Calculated properties

Task: estimate the r²SCAN+rVV10 result for iodyl fluoride (P2_12_12_1) (at 300 K).
Answer: lattice thermal conductivity κ_L 2.0 W m-1 K-1, isotopically pure lattice thermal conductivity 2.0 W m-1 K-1, lattice contribution to the thermal conductivity with 100 nm grains 1.7 W m-1 K-1, lattice thermal diffusivity (D_lat) 0.85 mm²/s, isochoric volumetric heat capacity 2.32 MJ/(m³ K) and anharmonic phonon linewidth as a percentage of phonon frequency (weighted by heat capacity) 2.3

Task: estimate the r²SCAN with spin–orbit coupling result for holes in CsNaSe (P4/nmm).
Answer: thermoelectric power (TEP) at 300 K with doping of 1e+18 per cubic centimetre 521 uV/K, thermoelectric power (TEP) at 300 K with doping of 1e+19 per cubic centimetre 325 uV/K, thermoelectric power (TEP) at 300 K with doping of 1e+20 per cubic centimetre 144 uV/K and thermoelectric power (TEP) at 300 K with doping of 1e+21 per cubic centimetre 50 uV/K

Q: What does r²SCAN+U and HSE06 give for MgMnTeO6 (P312) (remark: signs depend on the cell's orientation)?
A: The piezoelectric coefficient d14 is 2.9 pC/N and the piezoelectric coefficient d22 is -1.0 pC/N.

Q: What does r²SCAN with spin–orbit coupling give for holes in anhydrite III (calcium sulfate) (P6_422)?
A: The thermoelectric power (TEP) at 600 K with doping of 1e+18 per cubic centimetre is 759 uV/K, the thermoelectric power (TEP) at 600 K with doping of 1e+19 per cubic centimetre is 561 uV/K, the thermoelectric power (TEP) at 600 K with doping of 1e+20 per cubic centimetre is 364 uV/K and the thermoelectric power (TEP) at 600 K with doping of 1e+21 per cubic centimetre is 173 uV/K.